Simulation summary

formula & case & method & remark & filled Kohn-Sham defect level relative to the conduction band minimum (charge 0) [eV] \\
\hline
V_O in amorphous In-Ta-O (In:Ta = 5:1 at. ratio) & averaged across sites & DD-PBE0 & a learned potential made the glass; leaves out levels buried in the valence band, so may be too shallow; some of its traps are shallow in r2SCAN, and may ionise in a larger cell & -1.87 \\